## reaction RhCp(CO)2* + O* → RhCp(CO)* + CO2* on Rh(111) precovered with 10.2 O per nm², 1.57 nm² cell
RPBE//rev-vdW-DF2 results
remark: the clean surface's cell may differ in width
TS energy shift, covered minus clean surface, gas-referenced: 2.42 eV

## reaction Ru(acac)2(CO)2* + H* → Ru(acac)(CO)2* + Hacac* on Ru(0001) precovered with 5.0 H per nm², 1.59 nm² cell, Hacac: acetylacetone (enol), acac: acetylacetonate
r2SCAN+rVV10//rev-vdW-DF2 results
remark: the same calculation in rev-vdW-DF2 missed its lab check on clean surfaces' barriers; the search may have missed a lower arrangement of the layer; only an estimate, as no saddle converged; the clean surface's cell may differ in width; the clean surface's value is doubtful
TS energy shift, covered minus clean surface, gas-referenced: 0.60 eV

## reaction Co(Me-amd)2* → Co(CH3NC(CH3)NCH2)(Me-amd)* + H* on Co/Si-terminated CoSi(100) precovered with 6.4 Cl per nm², 1.56 nm² cell, Me-amd: N,N'-dimethylacetamidinate
r2SCAN+rVV10//rev-vdW-DF2 results
remark: the same calculation in rev-vdW-DF2 missed its lab check on clean surfaces' barriers; the energy of spin polarization is rev-vdW-DF2's; the clean surface was searched harder than the layer; the slab's lower magnetic state isn't used; may be bound too weakly, as this method favours another spin; it binds differently on the clean surface
TS energy shift, covered minus clean surface, gas-referenced: 2.82 eV

## dissociation of adsorbed HCHO into adsorbed HCO and H on F-precovered Ir(111) (13.6 F atoms per nm²), 1.03 nm² cell
rev-vdW-DF2 results
remark: this method missed its lab check on clean surfaces' barriers; the clean surface's value is doubtful
TS energy shift, covered minus clean surface, gas-referenced: -0.23 eV